KNa₂YI₆ (space group #146), neutral sodium monovacancy (VNa) (site 1 of 2), 30-atom supercell, referenced to the pure elements
functional: DFT (PBEsol)
defect formation energy: 3.41 eV

NbW₂ReSe₈ (space group #44), neutral tungsten-on-selenium antisite (WSe) (site 1 of 4), 24-atom supercell, referenced to the pure elements
functional: DFT-LDA
remark: doubtful: it includes the strain energy of another functional's geometry
defect formation energy: 5.95 eV

La2PdCu3 (space group Fmmm), neutral Pd vacancy, 36-atom cell, from the pure elements
functional: PET-OMat-S (machine-learned potential)
defect formation energy: 1.82 eV

La₂Pt₄GaAl₃ (space group #115), neutral aluminum monovacancy (VAl) (5-fold site), 40-atom supercell, referenced to the pure elements
functional: DFT (PBEsol)
remark: doubtful
defect formation energy: 2.32 eV